DFT results

When a neutral titanium vacancy (site 2 of 6) in monoclinic NiPtSi8Ti6 in Pm, no. 6 (32-atom supercell) is calculated with SCAN+rVV10, the density of states within about 0.4 eV of the Fermi level is 0.545 states/eV per atom.

When a neutral La vacancy in MgLa2CoC in P4/mmm (30-atom cell) is calculated with DFT-PBEsol, the density of states within about 0.4 eV of the Fermi level is 0.714 states/eV per atom.

We ran BLYP on CrCo2Zn2 in I4/mmm and found that its density of states within about 0.4 eV of the Fermi level is 0.753 states/eV per atom.

We ran DFT-PBEsol on Sc6PtCu5 in Cmmm and found that its density of states within about 0.4 eV of the Fermi level is 0.758 states/eV per atom, its shear modulus (Hill average) is 44.67 GPa, its Young's modulus (Hill average) is 117.5 GPa, its Poisson's ratio (Hill average) is 0.315, its longitudinal speed of sound in a polycrystal is 5.047 km/s and its transverse speed of sound in a polycrystal is 2.621 km/s.

We ran hybrid DFT (HSE06) on tetragonal CFeY in P42/mmc, no. 131 and found that its density of states within about 0.4 eV of the Fermi level is 0.319 states/eV per atom, its spin polarisation near the Fermi level is -11.26 % and its largest spin moment on one atom is 2.522 μB.

When monoclinic Al3As2P in C2/m, no. 12 is calculated with DFT (LDA), the density of states within about 0.4 eV of the Fermi level is 0.360 states/eV per atom.

When Zn substituting for Co in ZrTaCoSi2 in I-4m2 (1 in 5) is calculated with hybrid DFT (HSE06), the density of states within about 0.4 eV of the Fermi level is 0.386 states/eV per atom, the spin polarisation near the Fermi level is 11.27 %, the net spin moment of the cell is 9.085 μB and the largest spin moment on one atom is 1.908 μB.

When a neutral gold vacancy (site 2 of 2) in tetragonal Au2InPd in I-4m2, no. 119 (32-atom supercell) is calculated with HSE12s, the density of states within about 0.4 eV of the Fermi level is 0.270 states/eV per atom.

When a neutral copper antisite on the silicon site in tetragonal CuGaSi2Sr in I-4m2, no. 119 (25-atom supercell) is calculated with AM05, the density of states within about 0.4 eV of the Fermi level is 0.249 states/eV per atom.

We ran DFT-PBEsol on TaRh2Ga in P4/mmm and found that its density of states within about 0.4 eV of the Fermi level is 0.471 states/eV per atom.

When a neutral native gold interstitial in orthorhombic AuCaPd3 in Imma, no. 74 (30-atom supercell) is calculated with DFT (r2SCAN), the density of states within about 0.4 eV of the Fermi level is 0.514 states/eV per atom.

We ran DFT-PBEsol on a neutral lanthanum vacancy in trigonal La2P2PtRh in P3m1, no. 156 (54-atom supercell) and found that its density of states within about 0.4 eV of the Fermi level is 0.502 states/eV per atom.

When a vanadium substitutional on tungsten (6-fold site) in trigonal C5Mo4SiW2 in P3m1, no. 156 (V doping level: 16.7%) is calculated with optB88-vdW, the density of states within about 0.4 eV of the Fermi level is 0.379 states/eV per atom.

When a tin substitutional on antimony in hexagonal ordered ScAs0.5Sb0.5 in P63/mmc, no. 194 (1 out of 8) is calculated with DFT (LDA), the density of states within about 0.4 eV of the Fermi level is 0.333 states/eV per atom.

When monoclinic Au2CuPd2 in C2/m, no. 12 is calculated with DFT (r2SCAN) (remark: doubtful: the average over energy may be far from the value at the Fermi level itself, and can even change the other way), the density of states within about 0.4 eV of the Fermi level is 0.435 states/eV per atom.

When monoclinic NbS8Sn2V in P2/m, no. 10 is calculated with DFT (r2SCAN), the density of states within about 0.4 eV of the Fermi level is 0.214 states/eV per atom, the spin polarisation near the Fermi level is 69.83 % and the largest spin moment on one atom is 1.622 μB.